Simulation summary

orthorhombic AsNbRu (space group Pnma) by r²SCAN => density 9.72 g/cm³, energy above competing phases 45 meV/atom, cohesive energy 5.76 eV/atom, states at Fermi level 0.24 per eV per atom
tetragonal Cr3Fe (space group P4/mmm) by r²SCAN (remark: the magnetic order is undecided) => largest atomic moment 2.45 μB, magnetisation 0.47 T, size of the spin polarisation at Fermi level 61 %, lead of parallel spins over the best other order -147 meV per magnetic atom
OsC3O3F2 (space group P31) by r²SCAN => energy of formation -1.22 eV per atom
Li47TcO23N (space group Pm) by r²SCAN (remark: the magnetic order is undecided) => largest atomic moment 0.50 μB, magnetisation 0.02 T, lead of parallel spins over the best other order -0.1 meV per magnetic atom
monoclinic CoLa2NaO6 (space group P21/c) by HSE06 => calculated least direct gap 2.23 eV
monoclinic BeO32Sr15 (space group Cm), (010) face by r²SCAN (remark: perhaps lowered by a distortion) => surface energy 1.13 J/m²
Lu2NiSb2 (space group R3m), interstitial H by r²SCAN => binding energy of one added H atom -0.73 eV, volume that one added H atom takes up 2.5 Å³, change of the cell's net moment with one H atom added 0.00 μB
W2Sb (space group P4/nmm) by r²SCAN => shear modulus 50 GPa, Young's modulus 127 GPa
orthorhombic Be2NdPt3 (space group Cmmm) by r²SCAN => energy of formation -0.85 eV per atom
hexagonal MnSi5Th3 (space group P6/mmm) by r²SCAN => net moment 0.00 μB per atom
Zr5Cd2B8 (space group P-3m1) by r²SCAN => volume 12.6 Å³ per atom
orthorhombic CsPS4 (space group C2221) by derived from HSE06, and from the study of self-trapping (r²SCAN+rVV10, with the carrier's self-interaction removed), with any spin-orbit correction => calculated band gap, with any spin-orbit shift, less the depth of the self-trapped hole's level 2.73 eV